DFT results

At the WC level, monoclinic MoHfGaAlO8 (Cm, No. 8) (remark: doubtful: it includes the strain energy of another functional's geometry) shows an energy of formation of -2.49 eV per atom.
According to PET-OMat-S (machine-learned potential), monoclinic Ga5InP3SbAs2 (Pm, No. 6) has an energy of formation of -0.29 eV per atom.